First-principles data

| compound | system | functional | remark | IR intensity per cell from the dynamic dipole normal to the surface [km/mol] |
|---|---|---|---|---|
| (101)-oriented alpha-cristobalite SiO₂ with 4.9 Q3 Si-OH surface sites per nm² | band of the bend of CH bonded to two C and Hf (the 5th highest in wavenumber of 5 such; 3 modes per cell) at the reacting site before the step O-Hf(C5H5)(OH)2* + H2O → O-Hf(OH)3* + CpH (earlier: HfCp(NMe2)3 binds at O-H and loses NMe2 as HNMe2, then H2O replaces the grafted group's NMe2 with OH, releasing HNMe2 (twice)), lateral cell size 1.6 nm² | DFT (PBEsol) | not checked against measurements | 65 |